DFT results

A sheet of WMoS₃Se (-1% uniaxial strain in its plane, at right angles to a shortest lattice vector) was studied in DFT (PBEsol) (remark: doubtful), where its ionisation energy equals 5.87 eV.
Within SCAN, a sheet of BiOBr (on the lattice of BiOCl) is found to have an ionisation energy of 7.49 eV.
Within DFT (PBEsol), a sheet of Ge2Bi2S5 (on the lattice of Ge2Bi2Se5) is found to have an ionisation energy of 5.88 eV.
Within DFT-LDA, a sheet of Mo₂S₂SeTe (remark: doubtful) is found to have an ionisation energy of 5.89 eV.
Within r2SCAN meta-GGA, a sheet of CdBr₂ (cadmium bromide) (+2% uniaxial strain in its plane, at right angles to a shortest lattice vector) is found to have an ionisation energy of 7.63 eV.
A sheet of NbSe₂Cl₂ (-2% uniaxial strain in its plane, at right angles to a shortest lattice vector) was studied in HLE17, where its ionisation energy equals 6.90 eV.
Within r2SCAN meta-GGA, a sheet of SnGeO₄ is found to have an ionisation energy of 8.77 eV.
Within DFT (PBEsol), a sheet of PbFI (+2% uniaxial strain in its plane, at right angles to a shortest lattice vector, other dimensions held) is found to have an ionisation energy of 6.53 eV.